Computed values

| Formula | Space group | Case | Functional | Result |
|---|---|---|---|---|
| Y5Ir4Pd | P4/mmm, no. 123 | - | r2SCAN meta-GGA | resistivity times mean free path along worst axis 24.0 ×10⁻¹⁶ Ω m²; spin polarisation of current 3 % |
| BaSrCdAsP | Cmc21 | - | r2SCAN meta-GGA | r2SCAN gap without the coupling 1.18 eV |
| RbBrCl | I4/mmm | - | r2SCAN+rVV10 | distance to the next valence band 0.00 eV |
| NaLiAg2Cl4 | Pmn2_1, no. 31 | - | r2SCAN+rVV10 | quadrupole coupling size (Li) 0.061 MHz; highest NQR line (Li) 0.031 MHz; field gradient Vzz (Ag) -0.97 ×10²¹ V/m²; field gradient's asymmetry (Ag) 0.00 |
| Sc2TiPtN | P4/mmm, no. 123 | - | r2SCAN meta-GGA | wavelength (dip in reflectance) 500 nm; reflectance (dip in reflectance) 39 % |
| Ba2Ir2GeSi | P4mm | - | r2SCAN+rVV10 | nearest neighbours (Ir–Si) 2.38 Å; nearest neighbours (Ir–Ge) 2.47 Å; nearest neighbours (Ba–Ge) 3.31 Å; nearest neighbours (Ba–Si) 3.37 Å |
| Mn5Co24 | I-43m, no. 217 | - | r2SCAN + spin-orbit coupling | spin magnetisation 2.20 T |
| RaMnS2 | Cmcm | - | r2SCAN+rVV10 | energy of formation -1.76 eV per atom |
| CeAg3Br8 | R-3m, no. 166 | - | r2SCAN+rVV10 | field gradient Vzz (Ag) -1.74 ×10²¹ V/m²; field gradient's asymmetry (Ag) 0.22 |
| BaHfS3 | P4/mbm | - | r2SCAN shifted to the HSE06 gap | refractive index at long wavelengths 2.71; electronic permittivity 7.34; refractive index at 589 nm 3.23; birefringence at long wavelengths 0.000; birefringence at 589 nm 0.059; onset of direct absorption at 1 per μm 2.00 eV |
| HfTiCu | P4/nmm | - | r2SCAN meta-GGA | shear modulus 60.0 GPa; Young's modulus 156 GPa; Poisson ratio 0.30; density 9.54 g/cm³; hydrostatic bulk modulus 129 GPa; universal anisotropy index 0.25 |
| BaSr2Zn2 | C2/c, no. 15 | - | r2SCAN meta-GGA | calculated band gap 0.00 eV |
| Rb2ZnNp2S6 | C2/m, no. 12 | - | r2SCAN+rVV10 | sizes of spin moments (with spin-orbit coupling, Np) 2.75 μB |
| PrCo2In | Pmma, no. 51 | - | r2SCAN meta-GGA | electrons per atom (filled shells, Pr 5d) 2.4; band centre from the Fermi level (filled shells, Pr 5d) -2.26 eV; electrons per atom (filled shells, Co 3d) 7.7; band centre from the Fermi level (filled shells, Co 3d) -2.82 eV; electrons per atom (filled shells, In 5s) 1.2; band centre from the Fermi level (filled shells, In 5s) -5.96 eV |
| EuCu2Ga3 | P6/mmm, no. 191 | - | r2SCAN meta-GGA | states at the Fermi level per eV per atom of its element (Eu 5d) 0.38; states at the Fermi level per eV per atom of its element (Eu 4f) 0.86; states at the Fermi level per eV per atom of its element (Cu 3d) 0.078; states at the Fermi level per eV per atom of its element (Ga 4s) 0.038; states at the Fermi level per eV per atom of its element (Ga 4p) 0.24 |
| BaTi6O13 | P-1, no. 2 | - | r2SCAN shifted to the HSE06 gap | onset of direct absorption at 1 per μm 4.43 eV; calculated onset above band gap 0.12 eV; onset of direct absorption at 10 per μm 4.59 eV; direct absorption at 589 nm 0.00 per μm; efficiency of an ideal solar cell 0.5 μm thick by direct absorption 0.0 % |
| Cu2Se | C2/m | - | r2SCAN+rVV10 | electrons per atom (filled shells, Cu 3d) 9.8; band centre from the Fermi level (filled shells, Cu 3d) -2.91 eV; electrons per atom (filled shells, Se 4p) 4.7; band centre from the Fermi level (filled shells, Se 4p) -4.01 eV |
| C24H16CuF6O4 | P-1 | - | r2SCAN+rVV10 | mean Bader basin volume (Cu) 11.0 Å³; mean Bader basin volume (H) 6.7 Å³; mean Bader basin volume (C) 8.9 Å³; mean Bader basin volume (O) 14.2 Å³; mean Bader basin volume (F) 15.5 Å³ |
| L21 Fe2VGe | - | - | r2SCAN meta-GGA | colour CIELAB (L*) 80; colour CIELAB (a*) 0.00; colour CIELAB (b*) -3; colour CIELAB (C*) 3 |
| CsBa2PuO6 | P2_1/c, no. 14 | - | r2SCAN meta-GGA | magnetisation 0.059 T |
| BaPd2In2 | P4/nmm, no. 129 | - | r2SCAN meta-GGA | interband ε2 (3 eV) 6.4; interband ε2 (5 eV) 4.1 |
| Hf3NbRu2 | P4/mmm | 99Ru Mössbauer spectrum | r2SCAN meta-GGA | isomer shift against Ru metal (Ru) -0.08 mm/s; quadrupole coupling (Ru) -0.09 mm/s; field gradient Vzz (Ru) -1.22 ×10²¹ V/m²; field gradient's asymmetry (Ru) 0.00 |
| K2SrPuF8 | I-4m2, no. 119 | - | r2SCAN+U | volume 16.4 Å³ per atom |
| MnPd5P | P4/mmm, no. 123 | - | r2SCAN meta-GGA | mean Bader charge (Mn) 0.97 e; mean Bader charge (Pd) -0.21 e; mean Bader charge (P) 0.08 e |
| Gd3AuO6 | P-1, no. 2 | - | r2SCAN meta-GGA | elastic constant (C45) 5.1 GPa; elastic constant (C46) -6.3 GPa; elastic constant (C56) -7.6 GPa |
| La2AgGa7 | P-4m2, no. 115 | - | r2SCAN meta-GGA | elastic constant (C11) 115 GPa; elastic constant (C12) 54.8 GPa; elastic constant (C13) 55.7 GPa; elastic constant (C33) 137 GPa; elastic constant (C44) 45.3 GPa; elastic constant (C66) 43.4 GPa |
| GeSbTe3 | R-3, no. 148 | - | r2SCAN+rVV10 | bulk modulus 25 GPa |
| MoRh5Pt2 | Pbam, no. 55 | - | r2SCAN meta-GGA | resistivity times mean free path along worst axis 10.9 ×10⁻¹⁶ Ω m² |
| Na2NHSO3 | Pccn | - | r2SCAN meta-GGA | volume 12.3 Å³ per atom |
| CaPd4InSn2 | R-3m, no. 166 | - | r2SCAN meta-GGA | colour CIELAB (L*) 73; colour CIELAB (a*) 3; colour CIELAB (b*) 3; colour CIELAB (C*) 4 |
| Os2NBr8 | C2/m | - | r2SCAN+rVV10 | calculated band gap 0.20 eV |
| SrPd5As2 | Immm | - | r2SCAN meta-GGA | bulk modulus 110 GPa |